First-principles data

Compound; Symmetry; Case; Theory; Surface energy per unit area [J/m^2]
Sn5PoTe4; I4/m; (112) facet; r²SCAN+rVV10; 0.37
Cs2SeO3; P-3m1; (0001) facet; r2SCAN; 0.18
K2HgGeTe4; I-42m; (110) facet; r2SCAN; 0.21
ScCo2In; Fm-3m; (110) facet; r2SCAN; 1.66